DFT results

| Compound | Space group | System | Theory | Remark | Relative energy vs. the R-3m ordering with 0% heteroatomic pairs [meV per atom] |
|---|---|---|---|---|---|
| Bi2Sb2Se3Te3 | R-3m | R-3m order with 20% unlike pairs | HSE03 | doubtful: it includes the strain energy of another functional's geometry | 4.204 |